formula	case	method	remark	result
atomic Cl adsorbed on fluorinated bixbyite In2O3(111), with 10.1 F per nm²	areal density of adsorbates: 0.56 nm⁻²	r2SCAN+rVV10	distant slab atoms move, so it may depend on the cell's size; one of several forms of this termination	shortest bond from adsorbate Cl to surface In 2.44 Å
SiCl4 adsorbed on bare In0.5Ga0.5As(110)	coverage 0.69 per nm², intact	r2SCAN+rVV10	the alloy is an ordered stand-in; at best metastable, as a reacted form is lower in r2SCAN+rVV10	shortest bond from adsorbate Cl to surface In 3.10 Å; largest change in Si-Cl bond length on adsorption 0.024 Å